Simulation summary

compound & symmetry & system & theory & remark & result \\
\hline
Au$_8$AgSn$_2$ & C2/m, No. 12 & -1.5% [100] uniaxial strain & r2SCAN & - & density of states within about 0.4 eV of the Fermi energy 0.279 states/eV per atom \\
Hf$_2$NbSnS$_8$ & P2/m, No. 10 & +2% [001] uniaxial strain & rVV10 & - & density of states within about 0.4 eV of the Fermi energy 0.273 states/eV per atom; strain-induced change in total energy 2.649 meV/atom; σ (uniaxial, tension positive) 1.958 GPa \\
In$_2$GaAs$_3$ & C2/m, No. 12 & under 3 GPa & r2SCAN & - & density of states within about 0.4 eV of the Fermi energy 0.281 states/eV per atom \\
MnNi$_{12}$Ag$_3$ & P4/mmm, No. 123 & - & HSE06 & doubtful: the cells may be in different spin or electronic states, so their differences needn't come from the stated change & density of states within about 0.4 eV of the Fermi energy 0.410 states/eV per atom; spin polarisation of the electronic states near the Fermi level -51.05 %; maximum local spin moment 3.905 μB \\